ScHf₂TaO₈ (space group I-4) (ε_biax = +3% in the (001) plane, all other strains zero) was studied in rSCAN (remark: doubtful), where its hole mass (harmonic mean over directions) equals 1.793 m_e. ZnIn2Se4 (space group Aem2) (-1.2% biaxial strain in the (001) plane) was studied in SCAN (remark: doubtful), where its hole mass (harmonic mean over directions) equals 0.280 m_e. Within PBE, Cs₃CuF₅ (space group P4/mbm) (remark: doubtful) is found to have a hole mass (harmonic mean over directions) of 2.609 m_e. SnGePbSiO8 (space group Imm2) was studied in PBEsol, where its hole mass (harmonic mean over directions) equals 1.444 m_e, its shear modulus (Hill average) equals 91.98 GPa, its Young's modulus (Hill average) equals 240.2 GPa, its Poisson's ratio (Hill average) equals 0.306 and its longitudinal speed of sound in a polycrystal equals 6.797 km/s. Within PBE, NaAgCl₂ (space group P3m1) (remark: doubtful) is found to have a hole mass (harmonic mean over directions) of 1.554 m_e. Within PBE, Mg₃Cd₃SeTe₅ (space group P3m1) (+3% shear deformation between [11-20] and [1-100]) is found to have a hole mass (harmonic mean over directions) of 0.316 m_e, an energy relative to the unstrained cell of 1.213 meV/atom and a shear stress of 0.378 GPa. Within PBE, PbHg3Se2Te2 (space group Pm) (remark: doubtful: the gap is so narrow that the bands may be inverted) is found to have a hole mass (harmonic mean over directions) of 0.235 m_e. Zr₃Si₃N₈ (space group R3) was studied in PBEsol, where its hole mass (harmonic mean over directions) equals 1.424 m_e. Within PBE, ordered Hg₀.₃₇₅Zn₀.₆₂₅S (space group Pm) (+1% strain applied along the [010] axis) is found to have a hole mass (harmonic mean over directions) of 0.354 m_e. Within PBEsol, ordered In₀.₈₇₅Al₀.₁₂₅P₀.₈₇₅As₀.₁₂₅ (space group Pm) ((001) plane strained biaxially by +0.5%) is found to have a hole mass (harmonic mean over directions) of 0.136 m_e, an energy relative to the unstrained cell of 0.526 meV/atom and a mean in-plane stress, positive in tension of 0.690 GPa. Within PBEsol, ZnCdV₂O₇ (space group C2/m) (C2 site ordering, fraction of unlike pairs = 67%) is found to have a hole mass (harmonic mean over directions) of 2.268 m_e and an energy relative to the C2 order with 100% unlike pairs of -3.231 meV/atom. stishovite (SiO₂) (space group P4₂/mnm) (at a pressure of 8 GPa) was studied in PBEsol+D3(BJ), where its hole mass (harmonic mean over directions) equals 1.209 m_e. GaB₂N₃ (space group Cmcm) was studied in r2SCAN+rVV10, where its hole mass (harmonic mean over directions) equals 0.801 m_e. Within optB88-vdW, TiO₂ (space group P6₂22) ((10-10) plane strained biaxially by -2%) (remark: doubtful) is found to have a hole mass (harmonic mean over directions) of 1.785 m_e. Experimentally, unstrained TiO2 (anatase, I41/amd) has a hole mass of 0.8 m_e (298 K). Within r2SCAN, ordered In₀.₄Ga₀.₄Al₀.₂Sb (space group C222₁) is found to have a hole mass (harmonic mean over directions) of 0.067 m_e and an energy relative to the C2 order of 0.291 meV/atom. Sr₂OS (space group R-3m) was studied in PBE, where its hole mass (harmonic mean over directions) equals 0.637 m_e.